crystal	space group	theory	result
RbNp<sub>2</sub>F<sub>11</sub>	#72	r²SCAN+U	calculated band gap E<sub>g</sub> 2.00 eV
BaCu<sub>2</sub>RhF<sub>8</sub>	#12	r²SCAN+U	⟨V<sub>Bader</sub>⟩(Ba) 25.1 Å^3; ⟨V<sub>Bader</sub>⟩(Cu) 12.1 Å^3; ⟨V<sub>Bader</sub>⟩(Rh) 11.6 Å^3; ⟨V<sub>Bader</sub>⟩(F) 13.8 Å^3
Ti<sub>2</sub>AuC	#63	r²SCAN	stiffness matrix element C<sub>44</sub> 88.0 GPa; stiffness matrix element C<sub>55</sub> 90.1 GPa; stiffness matrix element C<sub>66</sub> 26.1 GPa
Zr<sub>4</sub>CrBi<sub>2</sub>	#140	r²SCAN	plasma frequency 1.16 eV; root-mean-square Fermi velocity 2.86 ×10⁵ m/s; ρ·λ 116 ×10⁻¹⁶ Ω m²; plasma frequency along the direction where it is lowest 1.02 eV; max. plasma freq. 1.39 eV; product of bulk resistivity and mean free path (ρ<sub>0λ</sub>) along the optimal axis 87.5 ×10⁻¹⁶ Ω m²